Calculated properties

Tl(0001) on PtCoO2(11−20) (delafossite structure) / r²SCAN+rVV10 / work of interfacial separation per unit area: 1.51 J m⁻² / work of adhesion (lesser of the work of separation and twice the metal surface energy): 0.94 J m⁻² / contact angle: 0 degrees / interfacial distance: 2.02 angstrom
NbO$_2$ (100) (I4$_1$/a)/SiC (110) (F$\bar{4}$3m) junction / r²SCAN+rVV10 / interface separation energy: 2.55 J m⁻² / closest atomic contact across the interface: 1.68 angstrom / interfacial dipole: -1.28 eV
Ni$_2$Si (001) (Pnma)/In$_2$O$_3$ (110) (Ia$\bar{3}$) junction / r²SCAN+rVV10 (remark: this method failed a lab check: work of separation) / interface separation energy: 2.93 J m⁻²
Zr$_3$Al$_3$C$_5$ (0001) (P6$_3$/mmc)/PdHg (110) (P4/mmm) junction / r²SCAN+rVV10 / interface separation energy: 2.69 J m⁻² / closest atomic contact across the interface: 2.56 angstrom / Φ(Zr$_3$Al$_3$C$_5$) − Φ(PdHg): -1.34 eV
TiRu (100) (Pm$\bar{3}$m)/RbN$_3$ (001) (I4/mcm) junction / r²SCAN+rVV10 (remark: this method failed a lab check: work of separation) / interface separation energy: 2.14 J m⁻²
P4/nmm PbBrF(001) on P63/mmc InGaO3(11-20) / r²SCAN+rVV10 / interface separation energy: 0.51 J m⁻² / closest atomic contact across the interface: 2.77 angstrom / interfacial dipole: -0.38 eV
Pd$_3$Sn (111) (Pm$\bar{3}$m)/Pd$_2$Si (11$\bar{2}$1) (P$\bar{6}$2m) junction / r²SCAN+rVV10 / interface separation energy: 2.87 J m⁻² / closest atomic contact across the interface: 2.33 angstrom / Φ(Pd$_3$Sn) − Φ(Pd$_2$Si): -0.29 eV
Fm-3m YP(100) on Cmcm VB(010) / r²SCAN+rVV10 / interface separation energy: 2.55 J m⁻² / closest atomic contact across the interface: 2.21 angstrom / Φ(YP) − Φ(VB): 0.05 eV
CaZrO$_3$ (010) (Pnma)/BiOI (001) (P4/nmm) junction / r²SCAN+rVV10 / interface separation energy: 0.38 J m⁻² / closest atomic contact across the interface: 3.34 angstrom / interfacial dipole: 0.67 eV
PtSn (10$\bar{1}$1) (P6$_3$/mmc)/IrO$_2$ (110) (P4$_2$/mnm) junction / r²SCAN+rVV10 / interface separation energy: 2.36 J m⁻² / closest atomic contact across the interface: 2.10 angstrom / Φ(PtSn) − Φ(IrO$_2$): -1.51 eV
AlInAs$_2$ (112) (P$\bar{4}$m2) [zincblende (110)]/Na$_2$S$_5$ (110) (Pnma) junction / r²SCAN+rVV10 / interface separation energy: 0.56 J m⁻² / closest atomic contact across the interface: 2.20 angstrom / interfacial dipole: 1.35 eV
Na (110)/Mo-terminated Mo$_2$B (001) interface / r²SCAN+rVV10 / work of interfacial separation per unit area: 1.56 J m⁻² / work of adhesion (lesser of the work of separation and twice the metal surface energy): 0.53 J m⁻² / contact angle: 0 degrees / interfacial distance: 2.78 angstrom